First-principles data

Crystal; Symmetry; Case; Theory; Result
MnCu4Se4(001) surface; I-42m; slab thickness = 11.1 Å; PBEsol+DMFT; "max. long-lived d moment (PM state) 3.753 μ_B; max. instantaneous d moment 3.897 μ_B"
Ti8N3O; C2/m; selenium substituting for nitrogen (SeN) (site 1 of 2), site fraction 1/9; r2SCAN; density of electronic states g(E) within roughly 0.4 eV on either side of the Fermi level 0.619 states/eV per atom